| formula | space group | case | method | result |
|---|---|---|---|---|
| W4PtCuAl10 | I4/mmm, tetragonal | - | SOGGA | DOS within ~0.4 eV of EF 0.351 states/eV per atom |
| Ta6Co7 | R-3m, rhombohedral | zinc-on-cobalt substitution (Zn_Co) (6-fold site), 1 in 28 | optPBE-vdW | DOS within ~0.4 eV of EF 1.139 states/eV per atom |
| BaCu2Sb2 | P4/nmm, tetragonal | - | DFT (PBEsol) | DOS within ~0.4 eV of EF 0.310 states/eV per atom |
| TaMn2Ge | P4/mmm, tetragonal | gallium-on-germanium substitution (Ga_Ge), 25% Ga | DFT (PBEsol) | DOS within ~0.4 eV of EF 0.785 states/eV per atom; electron spin polarization in an energy window around EF -54.97 %; cell spin magnetic moment 4.842 μB; maximum local spin moment 0.717 μB |
| CaPd2Sn | P63/mmc, hexagonal | neutral vacant palladium site (Va_Pd), 32-atom cell | rev-vdW-DF2 | DOS within ~0.4 eV of EF 0.512 states/eV per atom |
| Sc5Ga2Sn | Fmmm, orthorhombic | neutral vacant tin site (Va_Sn), 32-atom cell | r2SCAN+SOC | DOS within ~0.4 eV of EF 1.024 states/eV per atom |
| Zr4GaSnC2 | P-6m2, hexagonal | neutral antisite tin on the gallium sublattice (Sn_Ga), 32-atom cell | HISS | DOS within ~0.4 eV of EF 0.261 states/eV per atom |
| Sr2Pd3Ge | R-3m, rhombohedral | - | DFT (r2SCAN) | DOS within ~0.4 eV of EF 0.406 states/eV per atom |